Task: estimate the r²SCAN on HSE06 geometries result for the Al–F complex (AlSi–FO) in zircon (ZrSiO4) (charge -1, spin 1/2, about Cs symmetry, nucleus: O with 1 Si at 1.61 Å and 2 Zr at 2.16 to 2.19 Å, 2.16 Å from the atom with the most spin) (remark: in a test radical the isotropic part was over 25% off the all-electron value).
Answer: a_iso(¹⁷O) 2.46 MHz and ¹⁷O dipolar hyperfine coupling T (A∥ = a_iso + 2T) -1.42 MHz